DFT results

At the r²SCAN level, an O atom (bonded to 1 In and 2 Ga; to 2 In and 2 Ga without the defect; 2.42 Å from the defect) at an O vacancy holding two H (charge 0; as two H on metals; the missing O was bonded to 3 In and 1 Ga; nearest metals In at 2.1 Å, Ga at 2.2 Å, In at 2.4 Å, In at 2.4 Å and Ga at 3.7 Å) in amorphous phase of In-Ga-Zn-O with 3:2:1 cation stoichiometry (remark: such values missed their lab check; a learned potential made the glass; the sign means little, as η is near 1) shows a quadrupole coupling C_Q of ¹⁷O of -3.39 MHz and a field-gradient asymmetry η of 0.98.